Computed values

Q: What does r²SCAN give for Mg6Ir (Cmcm)?
A: The magnetic moment per atom is 0.00 μ_B/atom.

Task: estimate the r2SCAN+U result for NaCuO (I4/mmm).
Answer: magnetic moment per atom 0.00 μ_B/atom

Q: What does r²SCAN give for Co21Ge2B6 (Fm-3m)?
A: The magnetic moment per atom is 0.85 μ_B/atom.
When it is measured, the saturation moment per atom is 0.406 μB (Cr23C6 type).

Task: estimate the GGA-PBEsol result for Sc6Al2N (Fm-3m).
Answer: magnetic moment per atom 0.00 μ_B/atom

Task: estimate the r²SCAN result for LaYAu2 (Amm2).
Answer: magnetic moment per atom 0.00 μ_B/atom

Task: estimate the r2SCAN+rVV10 result for SrY2O2 (I4/mmm) (remark: the magnetic order is undecided).
Answer: magnetic moment per atom 0.04 μ_B/atom

Task: estimate the r²SCAN result for MgGaAl (Pnma).
Answer: magnetic moment per atom 0.00 μ_B/atom

Q: What does r2SCAN+rVV10 give for TaNi4Al3 (R-3m)?
A: The magnetic moment per atom is 0.00 μ_B/atom.

Task: estimate the r2SCAN+rVV10 result for BaCoRuP2 (I-4m2).
Answer: magnetic moment per atom 0.00 μ_B/atom

Task: estimate the r2SCAN+rVV10 result for Mg2ZrN2 (P-3m1).
Answer: magnetic moment per atom 0.00 μ_B/atom

Q: What does r²SCAN give for SrSn3Se4 (Cmmm)?
A: The magnetic moment per atom is 0.00 μ_B/atom.

Task: estimate the r2SCANh result for PbCuAsO4 (P-1).
Answer: magnetic moment per atom 0.00 μ_B/atom

Q: What does vdW-DF-cx give for LaGeBi (Cmcm)?
A: The magnetic moment per atom is 0.00 μ_B/atom.

Q: What does r²SCAN give for Pd3CdH (Pm-3m)?
A: The magnetic moment per atom is 0.00 μ_B/atom.

Q: What does HSE06+D3 give for Sm(OH)2Br (P21/m) (remark: 4f moments left out)?
A: The magnetic moment per atom is 0.00 μ_B/atom.

Task: estimate the r²SCAN result for RhGa5 (I4/mcm).
Answer: magnetic moment per atom 0.00 μ_B/atom